First-principles data

With HISS, we obtain for a (100) surface slab of Ni2Si (approx. thickness 8 Å, Pd instead of the outermost Ni) a computed VBM–CBM gap of 0.00 eV.

Calculations on Sr2PdGa3 [P-6m2] with LDA yield an electronic DOS in a window of about ±0.2 eV centered on the Fermi energy of 0.660 states/eV per atom.

With HSE06, we obtain for Pd5AgSn3 [P63/mcm, hexagonal] an electronic DOS in a window of about ±0.4 eV centered on the Fermi energy of 0.265 states/eV per atom.

Calculations on a 2D sheet of Sb2OSSe [C2/m, monoclinic] (thickness 1 layer) with r²SCAN+D3(BJ) yield an IP of 5.37 eV.

With LDA, we obtain for a Sr atom occupying a W lattice site (Sr_W) in hexagonal WSi2 [P6222, hexagonal] (site fraction 1/9) a computed ε(lowest unoccupied) − ε(highest occupied) of 0.000 eV.

Calculations on a V4Cr5(110) slab [I4/mmm, tetragonal] (18.3-Å-thick slab) with LDA yield an electronic DOS in a window of about ±0.2 eV centered on the Fermi energy of 0.861 states/eV per atom.

With PET-OMAD-S (machine-learned potential), we obtain for WMoGe2Si2 [P4/mmm, tetragonal] a mean atomic volume of 14.1 Å³/atom.

With PBEsol, we obtain for NbAu4 [R-3m, rhombohedral] a computed VBM–CBM gap of 0.00 eV.

With r²SCAN+SOC, we obtain for Zr2Ti2PdAu [I-4m2, tetragonal] a formation energy of -0.42 eV/atom.

With PBEsol, we obtain for a (010) surface slab of Ru2PtGa3 (approx. thickness: 13 Å, orientation: {110} (parent cubic basis), substitution: Fe for outermost Ru) a net spin moment of 0.37 μB/atom.

Calculations on C substituting for N in Y4N3 [Pm-3m] (1 in 24) with PBEsol (remark: doubtful) yield a substitution energy of 2.92 eV.

Calculations on a Ni atom occupying an In lattice site (Ni_In) in a sheet of InGaTe2 (site fraction 1/9) with HISS yield a max. atomic spin moment ms of 1.428 Bohr magnetons.